Calculated properties

Formula  Case  Method  Remark  Result
the aqueous cleavage of the In-As bond of In(OH)2(H2O)-AsH2 (a cluster model of InAs) by HF  1 further explicit water, etchant at 1 mol/L, a path on which the metal first binds the new group  ωB97M-V/SMD//B3LYP-D4  this method missed its lab check; includes the metal's uptake of water; the metal may hold too few waters  electronic complexation energy (reactant complex minus separated reactants) -73.4 kJ mol⁻¹; E_elec rel. to isolated reactants (TS1, In-F formation/H transfer) -42.5 kJ mol⁻¹; ΔE_elec of Int1 (incoming non-aqua ligand coordinated to the metal, bond not yet cleaved) relative to infinitely separated reactants -90.0 kJ mol⁻¹; electronic energy of the second saddle point (3 H transferred) relative to the separated-reactant asymptote 31.5 kJ mol⁻¹; ΔE_elec (separated reactants → Int2, bond intact, new metal-bound group other than H2O) -26.1 kJ mol⁻¹; TS3 electronic energy (In-As bond breaks, vs. free reactants) -13.0 kJ mol⁻¹
F⁻-mediated splitting of ScCl2(H2O)-OSc(OH)2(H2O) (Sc2O3 model cluster) at its Sc–O bond under aqueous conditions  3 additional explicit water molecules, 1 M etchant, pathway in which the metal first binds the incoming group  ωB97M-V/SMD//B3LYP-D4  this method missed its lab check; includes the metal's uptake of water; the metal may hold too few waters; forms with a further bridge, which can be much lower, were left out  electronic complexation energy (reactant complex minus separated reactants) -186.0 kJ mol⁻¹; electronic energy change from the separated reactants to the first transition state (forming the Sc-F bond) -158.2 kJ mol⁻¹; electronic energy, with respect to the isolated reactants, of the intermediate with the bond unbroken and a new group other than H2O bound to the metal centre -209.5 kJ mol⁻¹; relative electronic energy of transition state 2 (Sc-O scission and H transfer, separated reactants as zero) -151.2 kJ mol⁻¹; ΔEel(separated reactants → product complex) -173.7 kJ mol⁻¹
low-k OSG Si-C hydrolysis (aqueous, ethylenediamine-assisted, cluster model Si(OSiH3)2(OH)-CH3)  3 additional explicit water molecules, 1 M etchant, associative mechanism  ωB97M-V/SMD//B3LYP-D4  this method missed its lab check  electronic complexation energy (reactant complex minus separated reactants) -59.1 kJ mol⁻¹; E_elec rel. to isolated reactants (TS1, Si-O formation/H transfer) -2.7 kJ mol⁻¹; E_elec rel. to isolated reactants (INT, adduct) -33.0 kJ mol⁻¹; relative electronic energy of transition state 2 (Si-C scission and H transfer, separated reactants as zero) 87.2 kJ mol⁻¹; ΔEel(separated reactants → product complex) -141.8 kJ mol⁻¹
Si-N bond breaking by aqueous N(CH3)4⁺/OH⁻ etchant in the Si nitride model cluster SiH(OH)2-NHSiH3  3 additional explicit water molecules, 1 M preassociated etchant, associative pathway  ωB97M-V/SMD//B3LYP-D4  this method missed its lab check  electronic complexation energy (reactant complex minus separated reactants) -80.8 kJ mol⁻¹; electronic energy change from the separated reactants to the first transition state (forming the Si-O bond) -32.0 kJ mol⁻¹; E_elec rel. to isolated reactants (INT, adduct) -75.1 kJ mol⁻¹; electronic energy of TS2 (Si–N bond cleavage and 2 H transfers) relative to separated reactants -32.0 kJ mol⁻¹; ΔEel(separated reactants → product complex) -114.0 kJ mol⁻¹
breaking of the Hf-O bond by HF(aq) in hafnium silicate modeled as the cluster Hf(OSiH3)2(OH)-OSiH3  3 additional explicit water molecules, 1 M etchant, pathway in which the metal first binds the incoming group  ωB97M-V/SMD//B3LYP-D4  this method missed its lab check; includes the metal's uptake of water; the metal may hold too few waters; forms with a further bridge, which can be much lower, were left out  electronic complexation energy (reactant complex minus separated reactants) -133.9 kJ mol⁻¹; electronic energy change from the separated reactants to the first transition state (forming the Hf-F bond) -99.3 kJ mol⁻¹; ΔE_elec of Int1 (incoming non-aqua ligand coordinated to the metal, bond not yet cleaved) relative to infinitely separated reactants -163.6 kJ mol⁻¹; electronic energy of the second saddle point (3 H transferred) relative to the separated-reactant asymptote -115.0 kJ mol⁻¹; ΔE_elec (separated reactants → Int2, bond intact, new metal-bound group other than H2O) -134.6 kJ mol⁻¹; TS3 electronic energy (Hf-O bond breaks, vs. free reactants) -107.3 kJ mol⁻¹
aqueous HF attack on the Si-H bond of Si(SiH3)2(OH)-H, a cluster model of silicon, in the presence of H3O⁺  3 additional explicit water molecules, 1 M preassociated etchant, associative pathway  ωB97M-V/SMD//B3LYP-D4  this method missed its lab check  electronic complexation energy (reactant complex minus separated reactants) -35.3 kJ mol⁻¹; electronic energy of TS1 (Si–F bond formation and 2 H transfers) relative to the separated reactants -15.3 kJ mol⁻¹; E_elec rel. to isolated reactants (INT, adduct) -45.2 kJ mol⁻¹; electronic energy of the second transition state relative to the separated reactants (Si-H breaks and 2 H transfers) 21.3 kJ/mol; ΔEel(separated reactants → product complex) -111.2 kJ mol⁻¹
reaction of the HF2⁻ anion with Al(OH)F(H2O)–OAl(OH)2(H2O) (model compound for Al2O3) that cleaves the Al–O linkage in water  3 additional explicit water molecules, 1 M etchant, pathway in which the metal first binds the incoming group  ωB97M-V/SMD//B3LYP-D4  this method missed its lab check; includes the metal's uptake of water; the metal may hold too few waters; forms with a further bridge, which can be much lower, were left out  electronic complexation energy (reactant complex minus separated reactants) -109.3 kJ mol⁻¹; electronic energy change from the separated reactants to the first transition state (forming the Al-F bond) -101.0 kJ mol⁻¹
the aqueous cleavage of the Ge-Ge bond of Ge(OGeH3)2(GeH3)-GeH3 (a cluster model of germanium under its native oxide) by HF  3 further explicit waters, etchant at 1 mol/L, associative path  ωB97M-V/SMD//B3LYP-D4  this method missed its lab check  electronic complexation energy (reactant complex minus separated reactants) -47.0 kJ mol⁻¹; electronic energy of TS1 (Ge–F bond formation and 2 H transfers) relative to the separated reactants 8.3 kJ mol⁻¹; electronic energy change from the separated reactants to the first intermediate (adduct) -8.2 kJ mol⁻¹; electronic energy of the second intermediate (bond cleaved, new group on the central atom) relative to the separated reactants 53.4 kJ mol⁻¹; third-step (H transfer) transition-state electronic energy relative to the reactants at infinite separation 65.7 kJ mol⁻¹; ΔEel(separated reactants → product complex) -60.2 kJ mol⁻¹
the aqueous cleavage of the Si-Ge bond of Si(GeH3)(SiH3)(OH)-GeH3 (a cluster model of SiGe) by OH⁻  3 further explicit waters, etchant at 1 mol/L, associative path  ωB97M-V/SMD//B3LYP-D4  this method missed its lab check  electronic complexation energy (reactant complex minus separated reactants) -82.5 kJ mol⁻¹; electronic energy change from the separated reactants to the first transition state (forming the Si-O bond) -33.7 kJ mol⁻¹; electronic energy change from the separated reactants to the first intermediate (adduct) -70.6 kJ mol⁻¹; electronic energy of the second intermediate (bond cleaved, new group on the central atom) relative to the separated reactants -91.9 kJ mol⁻¹; third-step (H transfer) transition-state electronic energy relative to the reactants at infinite separation -62.6 kJ mol⁻¹; ΔEel(separated reactants → product complex) -142.4 kJ mol⁻¹
the aqueous cleavage of the Si-Cl bond of Si(SiH3)3-Cl (a cluster model of silicon after a halogen's etch) by acid hydrolysis with H3O⁺  no further explicit waters, etchant at 1 mol/L, direct path with no adduct  ωB97M-V/SMD//B3LYP-D4  this method missed its lab check; with so few waters the separated reactants lie too high, so the etchant seems too reactive  electronic complexation energy (reactant complex minus separated reactants) -10.6 kJ mol⁻¹; relative electronic energy of the TS (Si-O formation, Si-Cl cleavage, one H transfer) vs. separated reactants 165.5 kJ mol⁻¹; ΔEel(separated reactants → product complex) 39.8 kJ mol⁻¹
OH⁻(aq) with N(CH3)4⁺(aq) cleaving the Si-Si bond of Si(OH)2-Si on an edge of a ten-atom silicon cluster capped with H modelling a (100) surface  3 additional explicit water molecules, 1 M preassociated etchant, associative pathway  ωB97M-V/SMD//B3LYP-D4  this method missed its lab check  electronic complexation energy (reactant complex minus separated reactants) -100.6 kJ mol⁻¹; electronic energy change from the separated reactants to the first transition state (forming the Si-O bond) -44.4 kJ mol⁻¹; electronic energy change from the separated reactants to the first intermediate (adduct) -89.4 kJ mol⁻¹; electronic energy of TS2 (Si–Si bond cleavage) relative to separated reactants -84.7 kJ mol⁻¹; electronic energy of the second intermediate (bond cleaved, new group on the central atom) relative to the separated reactants -123.7 kJ mol⁻¹; third-step (H transfer) transition-state electronic energy relative to the reactants at infinite separation -94.4 kJ mol⁻¹
Ge–Ge bond rupture on H₂O attack in aqueous medium (germanium represented by the cluster GeH2(GeH3)–GeH3)  adduct-free direct route in pure H₂O, 6 explicit waters in addition to the reactants  ωB97M-V/SMD//B3LYP-D4  this method missed its lab check  electronic complexation energy (reactant complex minus separated reactants) -29.2 kJ mol⁻¹; electronic energy of the reaction intermediate (bond broken, new group bound to the centre) relative to the isolated reactants 115.2 kJ mol⁻¹; electronic energy change from the isolated reactants to transition state 2 (hydrogen transfer) 116.7 kJ mol⁻¹; ΔEel(separated reactants → product complex) 0.6 kJ mol⁻¹
aqueous reaction between the NH2O⁻ anion and GeH3-H that breaks the Ge–H bond  explicit solvation by 3 extra waters, 1 molar etchant, direct channel, not via an adduct  ωB97M-V/SMD//B3LYP-D4  this method missed its lab check  electronic complexation energy (reactant complex minus separated reactants) -16.6 kJ mol⁻¹; electronic energy of the reaction intermediate (bond broken, new group bound to the centre) relative to the isolated reactants 63.8 kJ mol⁻¹; electronic energy change from the isolated reactants to transition state 2 (hydrogen transfer) 88.0 kJ mol⁻¹; ΔEel(separated reactants → product complex) -11.7 kJ mol⁻¹